Simulation summary

Task: estimate the HSE06 result for Ca2Co4B4ON (space group Cmmm).
Answer: isotropic aggregate VS 4.080 km/s and Debye temperature derived from elastic moduli 627.9 K

Q: What does PBEsol give for Cd2SiGeP2Bi2 (space group C2)?
A: The isotropic aggregate VS is 1.807 km/s and the Debye temperature derived from elastic moduli is 201.7 K.

Q: What does PBEsol give for Hg6S2Te3Se (space group P1)?
A: The isotropic aggregate VS is 1.342 km/s and the Debye temperature derived from elastic moduli is 144.6 K.

Task: estimate the PBEsol result for Rb2MoCl4Br2 (space group I4/mmm).
Answer: isotropic aggregate VS 1.322 km/s and Debye temperature derived from elastic moduli 143.8 K

Q: What does PBEsol give for Sc2HfZrN2O4 (space group C2)?
A: The isotropic aggregate VS is 3.780 km/s and the Debye temperature derived from elastic moduli is 546.4 K.

Task: estimate the PBEsol result for AgAu (space group Pmma).
Answer: isotropic aggregate VS 1.552 km/s and Debye temperature derived from elastic moduli 203.8 K

Task: estimate the PET-OMAD-S+D3(BJ) (machine-learned potential) result for Cu2ZrSeS2 (space group Cm).
Answer: isotropic aggregate VS 2.209 km/s and Debye temperature derived from elastic moduli 282.1 K

Q: What does PBEsol give for Sr6N2BiSb (space group Fm-3m)?
A: The isotropic aggregate VS is 2.757 km/s and the Debye temperature derived from elastic moduli is 299.5 K.

Q: What does SG4 give for K3H2F (space group Immm)?
A: The isotropic aggregate VS is 2.625 km/s and the Debye temperature derived from elastic moduli is 313.0 K.

Q: What does HSE06 give for Zr2Pt (space group Immm)?
A: The isotropic aggregate VS is 2.445 km/s and the Debye temperature derived from elastic moduli is 301.0 K.

Task: estimate the PBEsol result for Ga3B2P5 (space group Imm2).
Answer: isotropic aggregate VS 4.387 km/s and Debye temperature derived from elastic moduli 570.0 K

Task: estimate the PET-OMat-S (machine-learned potential) result for HfZr5N2 (space group C2).
Answer: isotropic aggregate VS 2.981 km/s and Debye temperature derived from elastic moduli 376.9 K

Q: What does HSE06 give for Gd3Te2Se (space group P-3m1) (remark: not the ground state)?
A: The isotropic aggregate VS is 1.951 km/s and the Debye temperature derived from elastic moduli is 213.6 K.

Task: estimate the PBEsol result for BeCdSSe (space group Pmm2).
Answer: isotropic aggregate VS 2.488 km/s and Debye temperature derived from elastic moduli 303.3 K

Task: estimate the PBEsol result for Al7PAs5Sb (space group R3m).
Answer: isotropic aggregate VS 3.240 km/s and Debye temperature derived from elastic moduli 375.8 K

Q: What does PET-OMat-S (machine-learned potential) give for MnFeAgAl3 (space group I4/mmm)?
A: The isotropic aggregate VS is 2.888 km/s and the Debye temperature derived from elastic moduli is 400.3 K.

Task: estimate the PBEsol result for Fr4AuBr3 (space group Cmmm).
Answer: isotropic aggregate VS 0.957 km/s and Debye temperature derived from elastic moduli 87.27 K

Q: What does PBEsol give for RbTaSI2Cl2 (space group C2)?
A: The isotropic aggregate VS is 1.113 km/s and the Debye temperature derived from elastic moduli is 112.9 K.

Q: What does PBEsol give for Ca4As2ClBr (space group P2/m)?
A: The isotropic aggregate VS is 2.500 km/s and the Debye temperature derived from elastic moduli is 277.0 K.

Task: estimate the optPBE-vdW result for Rb2Li4PSb (space group Pmm2).
Answer: isotropic aggregate VS 2.066 km/s and Debye temperature derived from elastic moduli 228.6 K

Q: What does PET-MAD-S 1.6 (machine-learned potential) give for HfTi2Zr6Ag3 (space group Cmmm) (remark: doubtful: it relaxed to a cell whose proportions differ from the given one's by over 8%)?
A: The isotropic aggregate VS is 1.890 km/s and the Debye temperature derived from elastic moduli is 230.6 K.

Q: What does PBEsol give for SrGaB2S2O4 (space group P-1)?
A: The isotropic aggregate VS is 3.308 km/s and the Debye temperature derived from elastic moduli is 460.4 K.

Task: estimate the LDA result for CdZn4SeTe4 (space group Imm2).
Answer: isotropic aggregate VS 2.036 km/s and Debye temperature derived from elastic moduli 225.1 K

Q: What does PET-MAD-S 1.6 (machine-learned potential) give for AgHg2InTe3Se (space group Cm)?
A: The isotropic aggregate VS is 1.292 km/s and the Debye temperature derived from elastic moduli is 134.9 K.